Computed values

We ran HSE06 on a neutral missing Ag atom in tetragonal Mg₂AuAg in P4/mmm (32-atom cell, from the pure elements) (remark: doubtful: it includes the strain energy of another functional's geometry) and found that its E_f is 0.53 eV. When the (110) facet of tetragonal GaAlBi₂ in I-42d (4.5 Å film) is calculated with MS-B86bl (remark: doubtful: it includes the strain energy of another functional's geometry), the E_surf is 0.31 J m⁻². We ran PBEsol on orthorhombic Sc₂BiSbO₈ in Cmmm and found that its transverse acoustic velocity v_T in polycrystalline form is 3.657 km/s and its elastic-constant Debye temperature T_D is 525.8 K. We ran r2SCAN on Fe replacing Co in L21 TiCo₂Al (1 in 16) (remark: doubtful: it includes the strain energy of another functional's geometry) and found that its ΔE_sub is 0.60 eV.